DFT (r2SCAN) predicts that the (10-10) surface of La3RhAg2In3 (P-62m) (6.5 Å film) has a surface formation energy of 0.89 J/m².

DFT (r2SCAN) predicts that Ba2VN3 (Cmcm) has an a of 12.03 Å, a lattice parameter b of 6.501 Å and a lattice parameter c of 5.850 Å.

r²SCAN+SOC predicts that a neutral P-on-As antisite (site 4 of 5) in In7GaP3As5 (P1) (32-atom cell, from the pure elements) (remark: doubtful: it includes the strain energy of another functional's geometry) has a formation energy of 0.03 eV.

r²SCAN+D3(BJ) gives InAlBSb3 (Cm) an average volume per atom of 26.7 Å3/atom.